DFT results

Compound  Case  Theory  Remark  Activation energy of the reverse reaction from the separately adsorbed products [eV]  Transition-state energy referenced to the vapour-phase reactant [eV]
elementary step N2O* → NO* + N* on EtCp-covered Mo(110) (2.3 EtCp nm⁻²)  simulation cell of 1.75 nm² in the surface plane  optB88-vdW//rev-vdW-DF2  the same calculation in rev-vdW-DF2 missed its lab check on clean surfaces' barriers  2.19  -2.74